First-principles data

clean Mo(110), band of the antisymmetric W-C stretch of C bonded to O and W (one mode per cell) at the reacting site after the step W(CO)6 → W(CO)5* + CO*, 1.1 nm² cell | DFT-PBEsol (remark: the product may have lower forms) | mean length of the stretching bonds 2.025 Å
hydroxylated α-cristobalite SiO2(101) (single silanols, 4.9 OH/nm²), band of the N-H stretch of hydrogen-bonded NH2 bonded to Mo (one mode per cell) at the reacting site after the step O-MoOCl3* + NH3 → O-MoOCl2(NH2)* + HCl (earlier: MoOCl4 binds at O-H and loses Cl as HCl), 1.6 nm² cell | DFT-PBEsol (remark: the product may have lower forms) | mean length of the stretching bonds 1.042 Å
(0001) surface of β-Si3N4 bearing 6.0 NH2 and 6.0 NH per square nanometer, band of the symmetric N-H stretch of hydrogen-bonded NH2 bonded to Si (one mode per cell) at the reacting site after the step N-H* + Ru(EtCp)(dmpd) → N-Ru(EtCp)* + Hdmpd (dmpd = 2,4-dimethylpentadienyl), 1.5 nm² cell | DFT-PBEsol (remark: the product may have lower forms) | mean length of the stretching bonds 1.029 Å
otherwise hydrogen-saturated 2×1 germanium (001) surface, band of the antisymmetric Ge-H stretch of GeH3 bonded to Ge (4 modes per cell) at the reacting site after the step Ge2H6(g) → GeH3* + GeH3* (at the two atoms of one dimer (bare Ge and bare Ge)), 2.6 nm² cell | DFT-PBEsol (remark: the product may have lower forms) | mean length of the stretching bonds 1.537 Å
hydroxylated α-Al2O3(0001) with a bridging OH density of 15.3 nm⁻², band of the Al-O stretch of OH bonded to two Al (one mode per cell) at the reacting site after the step O-H* + RuCp2 → O-Ru(C5H5)* + CpH, 1.4 nm² cell | r2SCAN+rVV10 (remark: the product may have lower forms) | mean length of the stretching bonds 1.826 Å | Cartesian force constant between the bond's two atoms (along the bond) 9.8 eV/Å²
bare Ru(0001), band of the C-H stretch of CH bonded to two C (one mode per cell) at the reacting site before the step C5H5* + H* → CpH (earlier: CpH dissociates at a bond to H), 1.0 nm² cell | r2SCAN+rVV10 | mean length of the stretching bonds 1.095 Å | Cartesian force constant between the bond's two atoms (along the bond) 29.9 eV/Å²
H/Si(100)-(2×1) at 1 ML coverage (one H on each dimerized Si), band of the Si-H stretch of SiH bonded to three Si (the 3rd highest in wavenumber of 3 such; one mode per cell) at the reacting site after the step Si-H* + Ir(acac)3 → Si-Ir(acac)2* + Hacac, 1.2 nm² cell | DFT-PBEsol (remark: the product may have lower forms) | mean length of the stretching bonds 1.510 Å
GaN(0001) with a full mixed monolayer on the first-layer Ga atoms (75% OH, 25% H2O), band of the O-H stretch of OH bonded to Ga (2 modes per cell), 1.0 nm² cell | r2SCAN+rVV10 (remark: the slab has an unscreened polarization field) | mean length of the stretching bonds 0.965 Å | Cartesian force constant between the bond's two atoms (along the bond) 48.4 eV/Å²
adsorbate-free monoclinic HfO2(-111), band of the symmetric C-H stretch of CH3 bonded to Si (the higher in wavenumber of 2 such; one mode per cell) at the reacting site after the step SiMe2(NMe2)2 → SiMe2(NMe2)* + NMe2*, 1.3 nm² cell | DFT-PBEsol (remark: the product may have lower forms) | mean length of the stretching bonds 1.103 Å